r²SCAN+rVV10 gives C10H8Ag3ClN2O4S2 (space group C2/c) a bulk modulus of 22 GPa.
r²SCAN+rVV10 predicts that Fr4CdBi2 (space group R-3m) has an electron mass (in the ab plane) of 0.19 m_e and an electron mass (along c) of 0.22 m_e.